OsI2F2 (Cmmm) | r²SCAN+rVV10 | number of 5d electrons per osmium atom in filled states 6.1 | band center ε_5d − E_VBM of occupied Os states -3.28 eV | number of 5p electrons per iodine atom in filled states 4.9 | band center ε_5p − E_VBM of occupied I states -2.94 eV | number of 2p electrons per fluorine atom in filled states 5.5 | band center ε_2p − E_VBM of occupied F states -5.06 eV
KCdB3O6 (C2/c, #15) | DFT-r2SCAN | number of 2p electrons per oxygen atom in filled states 5.0 | band center ε_2p − E_VBM of occupied O states -2.87 eV
C4H12CuN8 (P-1, #2) | r²SCAN+rVV10 | number of 3d electrons per copper atom in filled states 9.3 | band center ε_3d − E_VBM of occupied Cu states -2.30 eV | number of 2p electrons per carbon atom in filled states 2.9 | band center ε_2p − E_VBM of occupied C states -5.86 eV | number of 2p electrons per nitrogen atom in filled states 3.4 | band center ε_2p − E_VBM of occupied N states -5.27 eV
Cu2CdGeS4 (I-42m, #121) | DFT-r2SCAN | number of 3d electrons per copper atom in filled states 9.8 | band center ε_3d − E_VBM of occupied Cu states -1.79 eV | number of 4d electrons per cadmium atom in filled states 10 | band center ε_4d − E_VBM of occupied Cd states -8.95 eV | number of 4s electrons per germanium atom in filled states 1.2 | band center ε_4s − E_VBM of occupied Ge states -10.89 eV